DFT results

[PBE0-D3(BJ)//ωB97X-D3(BJ)] the reactant complex of the gas-phase abstraction Ru(chd)(CO)3 + NH2 → Ru(cyclo[CH2CHCHCHCHCH])(CO)3 + NH3, doublet; chd: 1,3-cyclohexadiene (remark: not checked against measurements): relative enthalpy at 298 K (vs. separated reactants) = -5.4 kJ/mol
[r2SCAN+rVV10 on rescaled rev-vdW-DF2 geometries] substitutional Ag at the Ni site 0.7 Å below the Si-terminated NiSi2(111) surface, optimized geometry has Ag off its nominal site (remark: the same calculation in rev-vdW-DF2 missed its lab check on pure metals; reference state: metastable, as a structure with a displaced host atom lies lower): segregation energy ΔE_seg referenced to a like site 3.8 Å beneath the surface (negative values favour this site) = -1.31 eV
[CCSD(T)//ωB97X-D3(BJ)] gas-phase electron-impact dissociative ionization Si2F6 + e⁻ → F⁺ + SiF3SiF2 + 2e⁻, parent molecule: hexafluorodisilane (remark: not checked against measurements): minimum energy thermochemically required for the reaction at 0 K = 24.23 eV
[transition-state theory on r2SCAN-D4//PBE0-D3(BJ)] gas-phase reaction MoO2(tBu-amd)2 + H2 → MoO2H(tBu-amd) + HtBu-amd, tBu-amd: N,N'-di-tert-butylacetamidinato (remark: not checked against measurements): log10 of the rate per molecule in s⁻¹ at a co-reactant partial pressure of 100 Pa and 200 °C = -11.0, log10 of the rate per molecule in s⁻¹ at a co-reactant partial pressure of 100 Pa and 300 °C = -8.5, log10 of the rate per molecule in s⁻¹ at a co-reactant partial pressure of 100 Pa and 400 °C = -6.8
[rev-vdW-DF2] solid SbBr3, molecular crystal, space group Pnma (remark: this method missed its lab check on differences between like compounds; the crystal's bond lengths may be wrong, to judge by measurements): ΔZPE of sublimation = -1.3 kJ/mol
[CCSD(T)//ωB97X-D3(BJ)] the gas-phase dissociative ionization e⁻ + SiClBrI → SiBrI + Cl⁺ + 2 e⁻ (remark: not checked against measurements): minimum energy thermochemically required for the reaction at 0 K = 15.75 eV
[r2SCAN + harmonic transition-state theory] SiO2/Si0.75Ge0.25(001) strained to Si, Si dangling bond (backed by two Si and one Ge, a centre of the Pb family) near the interface, 0.9 Å into the Si0.75Ge0.25 from interface 1, total charge -1, reaction: Si-H + H in a bond of the channel → bare Si + H2 (remark: one path at one site in one model; the bonds that change differ from those named; only H's modes are counted; no tunnelling; the same calculation in HSE06 missed its lab check): hydrogen/deuterium rate ratio of the forward reaction at 125 °C = 2.9, hydrogen/deuterium rate ratio of the forward reaction at 400 °C = 2.0
[r2SCAN+rVV10 on rev-vdW-DF2 geometries] clean monoclinic ZrO2(-111), ordered monolayer of the carboxylic acid C5H10O2 (R-COOH → RCOO* + H*, R = butyl, H* on a surface anion) (remark: not checked against measurements; a small difference, which magnifies errors): differential reaction energy per molecule from 2.25 to 4.51 molecules/nm² (negative = favorable) = -1.6 eV
[DFT (PBEsol)] TiO2 in the rutile structure with Hf occupying 1 of the Ti sites in 8 formula units, (110) film clamped to the lattice of SnO2, space group P1, the ideal rutile cell's axes a ≤ b, single domain at 0 K and fixed strain (remark: the same calculation in r2SCAN+rVV10 missed its lab check; functionals give different space groups; for one orientation of the dopants; the cell is polar, so this may be a frozen ferroelectric's response; undoped rutile TiO2 comes out much too soft): mean static relative permittivity = 119, out-of-plane static dielectric constant = 69.6, static k-value in the a direction = 67.8, zero-frequency dielectric constant for E ∥ b = 59.0, c-axis static dielectric constant = 229
[r2SCAN meta-GGA] monoclinic Al1 Cu1 in C2/m, cell_angle_beta 125 (remark: not checked against measurements): E_f(Schottky) per formula unit, defects at infinite separation = 1.41 eV, exchange antisite (AB + BA) formation energy, defects far apart = 0.89 eV, Cu Frenkel pair formation energy for well-separated defects = 0.93 eV, Al Frenkel pair formation energy for well-separated defects = 2.55 eV
[RPBE//rev-vdW-DF2] the reaction NHN* → N2* + H* on Mo(110) (remark: not checked against measurements): reaction energy at infinite separation of the adsorbed species = -0.35 eV
[PBEsol ΔSCF on r2SCAN geometries] metal-insulator-metal stack of monoclinic (010) ZrO2 with (001) TiN electrodes and an additional oxygen dose of 5.5 × 10¹⁴ atoms/cm², Zr atom (bonded to 7 O at 2.09 to 2.39 Å; 2.3 Å from the defect's centre; 3.1 Å into the monoclinic ZrO2(010) from the electrode's outer plane) at an O vacancy (2.0 Å into the monoclinic ZrO2(010) from the electrode's outer plane) in a stack (remark: atoms' shifts narrowly missed their lab check; one small model of the interface; includes a wider rearrangement of the stack; atoms move off their sites; the defect has rebonded away from its first site; a final state screened by an electron from the metal, up to 1 eV under the poorly screened one; the oxide's binding energies are probably too high): ΔBE (Zr 3d, Fermi-referenced solid minus vacuum-referenced ZrF4 gas) = -8.86 eV
[ωB97M-V//ωB97X-D3(BJ)] gas-phase dissociative electron attachment e⁻ + Mo(NtBu)(NMe2) → Mo(NMe2)⁻ + NtBu (remark: not checked against measurements): minimum energy thermochemically required for the reaction at 0 K = 3.94 eV
[optB86b-vdW on r2SCAN geometries] hexagonal hafnium (Hf) in P6_3/mmc, copper hopping between interstitial positions (remark: not checked against measurements; a lower path may be missing): formation energy of the highest transition state for Cu migration, referenced to bulk Cu = 2.60 eV
[r2SCAN meta-GGA] amorphous In-Ga-Zn oxide (In:Ga:Zn = 4:2:3), Ga atom (bonded to 5 O; 3.75 Å from the defect) at an O vacancy holding one H (charge -1; as H on metal; the missing O was bonded to 3 In and 1 Zn; nearest metals In at 1.9 Å, In at 2.2 Å, In at 2.2 Å, In at 2.4 Å and Zn at 2.9 Å) (remark: not checked against measurements; a learned potential made the glass; it may ionize in a larger cell; metals trap two of the electrons, and in HSE06 such forms are almost never as stable as charge +1; without the cell's charged background, about 0.2 eV higher per unit of positive charge; with the core hole its sign may differ): Ga 1s BE shift (initial state only) vs. mean Ga BE of the defect-free film = -0.27 eV, Ga 1s binding energy shift in the initial-state approximation, relative to the same atom without the defect = -0.07 eV
[r2SCAN+rVV10] rutile TiO2 supercell (8 formula units) containing 1 oxygen vacancy and 2 Al substituting for Ti, lowest-energy config. found, (110) film strained to match MoO2, s.g. P1, ideal rutile axes a ≤ b (remark: this method missed its lab check; the cell is polar, so this may be a frozen ferroelectric's response; r2SCAN+rVV10 missed a lab check of how strain shifts anatase's soft mode; undoped rutile TiO2 comes out much too soft): frequency of the soft mode polarized along a = 88 cm⁻¹, soft-mode frequency ωs in the b direction = 88 cm⁻¹, ω_soft (E ∥ c) = 139 cm⁻¹, relative contribution of the soft mode to the lattice dielectric constant along a = 0.48, Δε_soft/ε_ion along b = 0.48, soft-mode fraction of the ionic dielectric constant along c = 0.16
[r2SCAN meta-GGA] amorphous oxide of In and Zn in the atomic ratio 1:1, Zn atom (bonded to 4 O at 1.88 to 2.06 Å), undefected host, quenched structure no. 4 (remark: such values missed their lab check; a learned potential made the glass): ⁶⁷Zn quadrupolar coupling constant C_Q = -30.8 MHz, quadrupolar asymmetry = 0.18
[optB88-vdW//rev-vdW-DF2 in VASP] hexagonal niobium disilicide: formation energy = -0.42 eV per atom; vs experiment: formation enthalpy -138.1 kJ/mol (hexagonal, 298 K)
[PBEsol ΔSCF on r2SCAN+rVV10 geometries] pristine RuAl (110) facet, surface Ru atom (bonded to H, 6 Al and 4 Ru, and to C and B of the adsorbate; 0.1 Å above the adsorbate-free surface's top heavy atom; one of 2 alike) beside intact adsorbed BMe3, at a coverage of 1.00/nm² (remark: its lab check passed, but had no case like this; its calibration, in a metal, may not carry over): binding energy of the Ru 3d5/2 photoemission line (zero at the Fermi level, calibrated using one measured line) = 278.87 eV
[r2SCAN-D4/SMD//B3LYP-D4] Si–Si bond oxidation in SiH2(OH)-SiF3 (Si cluster model) by aqueous HO2⁻, multistep oxidation in 1 M etchant with 3 extra explicit solvent waters (remark: this method missed its lab check; the change with temperature is unreliable): log10 of the per-bond transition state theory rate in s⁻¹ at 80 °C in 1 M etchant = 11.8
[HSE06 hybrid DFT] chromium atom replacing selenium in a free-standing 2H-MoSe2 monolayer (remark: a hybrid suits the metal reservoir poorly; a lower bound, as the guest's own compounds aren't counted; not checked against measurements): formation energy of the neutral defect, Mo-rich, relative to body-centred cubic Cr = 2.02 eV, formation energy of the neutral defect, Se-rich, relative to body-centred cubic Cr = 3.18 eV
[DFT (PBEsol)] Be-substituted rocksalt MgO (1 Be_Mg per 16-f.u. cell), (111) film at +1% biaxial strain, space group Cm, pseudocubic axes a ≤ b ≤ c (remark: not checked against measurements; includes local shifts around the defects): average Mg polar off-centering along a = 0.018 Å, average polar shift of Mg in the b direction = 0.019 Å, average polar displacement of Mg along c = 0.019 Å, point-charge polarization with formal ionic charges = 11.8 μC/cm2
[rev-vdW-DF2] reaction acac* → CH3C(O)CC(CH3)O* + H* on Ru/Si-terminated CsCl-type RuSi(110), acac: acetylacetonate (remark: this method missed its lab check): activation energy from the adsorbed reactant = 0.59 eV
[r2SCAN+rVV10] zinc-blende indium antimonide in F-43m, lanthanum at the indium position: net atomic charge of La from Bader analysis, defect charge state 0 = 1.54 e
[ωB97M-V/SMD//B3LYP-D4] water attack on cluster-modeled GeSn (GeF3-SnH3) with Ge-Sn bond rupture in aqueous solution, in neat water with 3 additional explicit waters, associative route (remark: this method missed its lab check): reactant complex (RC) electronic energy relative to infinitely separated reactants = -23.8 kJ/mol, electronic energy of the first transition state relative to the separated reactants (2 Ge-O bonds form) = -10.3 kJ/mol, electronic energy of adduct IM1 with respect to the separated reactants = -15.3 kJ/mol, Eel(TS2, Ge–Sn breaking and 2 H transfers) − Eel(separated reactants) = 121.5 kJ/mol, electronic energy of the post-cleavage intermediate Int2 (new ligand on the central atom) relative to the separated-reactant asymptote = 111.6 kJ/mol, electronic energy of TS3 (H transfer) relative to the separated reactants = 128.4 kJ/mol
[rev-vdW-DF2] adsorbed Al(CH3)Cl2 on Al/Sc-terminated Al3Sc(111) (remark: this method missed its lab check on binding energies): harmonic free energy of adsorption at 10 Pa and 200 °C = -0.43 eV, harmonic free energy of adsorption at 10 Pa and 300 °C = -0.18 eV, harmonic free energy of adsorption at 10 Pa and 400 °C = 0.07 eV
[r2SCAN+rVV10] hydroxylated α-Al2O3(0001), with 5.1 terminal OH and 5.1 bridging OH per nm², etch step *Al + *OH + HF(g) → *Al-F + H2O(g) (HF turning OH into H2O), 1.37 nm² supercell (remark: not checked against measurements): ΔE‡ relative to the adsorbed state = 0.19 eV, ETS − E_separated reactants = -0.73 eV, reverse activation energy from the adsorbed products = 0.77 eV, maximum energy climb along the path through desorption, from any state to a later one = 0.97 eV
[r2SCAN-D4//ωB97X-D3(BJ)] the gas-phase dissociative electron attachment e⁻ + O2 → O⁻ + O, parent molecule: oxygen (remark: not checked against measurements): minimum energy thermochemically required for the reaction at 0 K = 4.01 eV
[optB88-vdW//r2SCAN+rVV10] a-MoO3 with 4.1 OH/nm² (Mo native oxide model), reaction [C4H9O3P]H* + MoO2Cl2 → [C4H9O3P]MoO2Cl* + HCl at a full inhibitor layer of butylphosphonic acid (bound by BuPO3H2 + OH* → PC4H10O3* + H2O; 3.4 per nm²), less one molecule per cell,, surface cell area 1.46 nm² (remark: not checked against measurements; a structure isn't fully relaxed; one patch of a glass that a learned potential made; the reference layer relaxed to a lower form): reaction energy to the fully separated products, referenced to the separated reactants = -0.20 eV
[HSE06-D3(BJ)//r2SCAN+rVV10] AlN(10-10), with one F on each top Al and one H on each top N, etch step *Al + *NH + HCl(g) + H2O(g) → *Al-Cl + *NH-H + H2O(g) (HCl splitting its H-Cl bond over Al and NH, with H2O as the proton's relay), 0.93 nm² cell (remark: not checked against measurements; a better way to the gas may need less): overall activation barrier including desorption (largest uphill energy difference from any state to a later one) = 2.63 eV
[CCSD(T)//ωB97X-D3(BJ)] gas-phase DI process e⁻ + Al(O2CH)3 → 2e⁻ + Al(O2CH)2⁺ + O2CH (remark: not checked against measurements): minimum energy thermochemically required for the reaction at 0 K = 12.23 eV
[r2SCAN+rVV10] clean Si0.5Ge0.5(100)-p(2×2) with buckled dimers and adsorbed CF2, molecularly adsorbed at 0.82 per nm² (remark: one random arrangement of the alloy): shortest C_ads–Ge_surf bond distance = 2.08 Å, shortest C_ads–Si_surf bond distance = 1.93 Å, largest-magnitude change in C-F bond length on adsorption (signed) = 0.046 Å